Simulation summary

Task: estimate the PBEsol result for V2O5 (I4/mmm, tetragonal).
Answer: mean density of states in a window of roughly ±0.2 eV centred on EF 0.322 states/eV per atom

Task: estimate the r²SCAN result for Mn3Ge (P63/mmc, hexagonal).
Answer: total magnetic moment per atom 2.64 μB per atom
Experiment gives Mn3Ge (D0_22, I4/mmm) a saturation moment per atom of 0.23 μB (298 K, composition Mn3.4Ge).

Task: estimate the optB88-vdW result for HfGeTa2O8 (Pmm2).
Answer: reciprocal of the direction-averaged inverse hole effective mass 1.901 mₑ

Q: What does r²SCAN give for an atomically thin sheet of InTe?
A: The electron affinity χ is 3.76 eV.